Crystal	Symmetry	Case	Functional	Remark	Result	observed
HfGe₂TiO₈	C2/m	-	DFT-PBEsol	-	enthalpy of formation -2.55 eV/atom	-
lanthanum lead tin sulfide (La₂PbSnS₆)	P2₁/c	-2.4% uniaxial strain along [100]	RPBE	-	D(E) averaged from about 0.4 eV below to about 0.4 eV above EF 0.206 states/eV per atom	-
yttrium aluminum oxide (YAlO₃)	R3̄c	-	GW (G0W0 from PBE)	-	calculated direct band gap 7.196 eV	-
cubic Mn₂O₃	-	+1.5% uniaxial strain along [001], other dimensions held	DFT-PBEsol	-	magnetic moment per atom 1.60 μB per atom	-
intermetallic Pt₂Fe₃	Immm	-	LDA (VWN)	-	electronic density of states at the Fermi level N(EF) 0.959 states/eV per atom; electron spin polarization in an energy window around EF -52.23 %; highest spin moment of any atom 2.806 Bohr magnetons	-
calcium aluminum titanium oxide (CaAl₂TiO₆)	I4̄2m	-	DFT-PBE	-	mass density 4.056 g/cm^3; mean distance to the closest neighbouring atom 1.943 Å; a 5.180 Å; cell parameter along the c axis 7.262 Å; average Ca-site bond length (20 nearest neighbors) 2.841 Å	-
BePr3PSe4	P-43m	at 1 GPa	DFT-PBEsol	-	a 6.163 Å; mass density 5.524 g/cm^3; mean distance to the closest neighbouring atom 2.500 Å; shortest bond length from Be to its first coordination sphere 2.157 Å; longest Be–neighbour distance in the first coordination sphere 2.157 Å; volumetric strain -1.602 %	-
Zr₂SSe₃	P3m1	-	GFN1-xTB (tight binding)	doubtful: it relaxed to a cell whose proportions differ from the given one's by over 8%	D(E) averaged from about 0.2 eV below to about 0.2 eV above EF 0.303 states/eV per atom; Hill shear modulus 15.16 GPa; E_VRH 41.15 GPa; single-crystal elastic constant C11 104.6 GPa; single-crystal elastic constant C12 46.58 GPa; single-crystal elastic constant C13 20.44 GPa	-
zinc cadmium tungsten oxide (ZnCdW₂O₈)	P2	-	DFT-r2SCAN	-	calculated direct band gap 3.388 eV	-
gallium selenide (GaSe)	P6₃/mmc	started as wurtzite	DFT-HSE06	-	calculated Eg 0.00 eV	GaSe (phase not stated): band gap 2.13 eV (0 K)
MgMnSe2	P-4m2	-	DFT-PBE	-	polycrystalline transverse sound velocity 1.978 km/s; Debye temperature (elastic) 224.3 K	-
thorium rhodium silicide (ThRh₂Si₂)	I4/mmm	+2.4% biaxial strain in the (100) plane	WC	-	D(E) averaged from about 0.2 eV below to about 0.2 eV above EF 0.549 states/eV per atom	-
Zn₂SSe	P4̄m2	+1.6% biaxial strain in the (110) plane	GW (G0W0 from PBEsol)	-	calculated direct band gap 2.244 eV	-
scandium indium nitride (Sc₄In₃N₇)	Cm	-	DFT-PBEsol	-	atomic volume 11.8 Å3/atom	-
barium titanium lead oxide (Ba₂TiPbO₆)	P4/mmm	at 5 GPa	SevenNet-l3i5 (machine-learned potential)	-	atomic volume 14.2 Å3/atom	-
AgSb3	Pm-3m	-	DFT-PBE	-	enthalpy of formation 0.29 eV/atom	-